DFT results

1. Sc2FeCo3 in R-3m, +1.6% biaxial strain in the (0001) plane, other dimensions held: DFT-LDA net magnetic moment μ 0.39 μ_B/atom
2. Co8Ta2TiW in P-4m2, #115: DFT-LDA (remark: doubtful: the result may owe much to the strain of another method's geometry) net magnetic moment μ 0.00 μ_B/atom
3. Fe2Ge2Y in I4/mmm, #139, +2.25% (001) biaxial strain, out-of-plane dimension fixed: MVS net magnetic moment μ 1.00 μ_B/atom
4. CrN6Zr5 in C2/m, #12: optB86b-vdW (remark: not the ground state) net magnetic moment μ 0.22 μ_B/atom
5. Gd2MoO2 in I4/mmm, #139, under uniaxial strain of -1% in the [001] direction: DFT (PBEsol) net magnetic moment μ 3.57 μ_B/atom
6. In2MnZnF6 in Fm-3m, -3% uniaxial strain along [110], other dimensions held: HSE06 hybrid DFT net magnetic moment μ 0.50 μ_B/atom
7. Ta8NiC4S8 in R-3m, +1% biaxial strain in the (0001) plane: r2SCAN meta-GGA net magnetic moment μ 0.08 μ_B/atom
8. BaTaCoO6 in P312, spins up-up-down: r2SCAN meta-GGA net magnetic moment μ 0.07 μ_B/atom
9. Co12FeMn3 in Im-3m, #229, constrained to the Mn3FeIr12 lattice: DFT (PBEsol) net magnetic moment μ 2.15 μ_B/atom
10. CoMnZn2 in I4/mmm, #139, pressure: 3 GPa: DFT (PBEsol) net magnetic moment μ 1.08 μ_B/atom
11. CuLa2N3 in Immm, #71: BEEF-vdW net magnetic moment μ 0.00 μ_B/atom
12. RuCo4 in I4/m: DFT (PBEsol) net magnetic moment μ 0.71 μ_B/atom
13. Ba2FeO6Ta in P4/mmm, #123, 67% unlike-species pairs, P4/mmm ordering: mBEEF (remark: not the ground state) net magnetic moment μ 0.50 μ_B/atom
14. SiTaV in P-62m, #189: DFT-LDA net magnetic moment μ 0.00 μ_B/atom
15. Au3CuRe in C2/c, #15, (100) in-plane biaxial strain of -3%: N12 (remark: doubtful: the cells may differ in a second way, such as a distortion that only some of them made, so their differences needn't come from the stated change) net magnetic moment μ 0.05 μ_B/atom
16. MnSe8Ti4 in C2/m, #12: DFT (PBEsol) net magnetic moment μ 0.26 μ_B/atom
17. FeIn2S4 in I-4, #82: HSE06 hybrid DFT net magnetic moment μ 0.57 μ_B/atom
18. FeO6Sr2Ta in P4/mmm, #123, (001) in-plane biaxial strain of +2%: N12-SX net magnetic moment μ 0.50 μ_B/atom
19. AgRu in P4/mmm, #123: MS2 net magnetic moment μ 0.58 μ_B/atom
20. CoCu2Pt2 in P-3m1, #164: AM05 net magnetic moment μ 0.43 μ_B/atom
21. Mn2FePb in P4/mmm: DFT (PBEsol) (remark: doubtful) net magnetic moment μ 2.00 μ_B/atom
22. NpOSe in P4/nmm, #129, under uniaxial strain of +1.6% in the [100] direction: DFT (PBEsol) net magnetic moment μ 1.00 μ_B/atom
23. TiCo4Ir3 in I4/mmm, at 9 GPa: GAM (remark: doubtful) net magnetic moment μ 1.09 μ_B/atom
24. CdCsF6NiRb in F-43m, #216, AFM, alternating (001) planes: r2SCAN meta-GGA net magnetic moment μ 0.00 μ_B/atom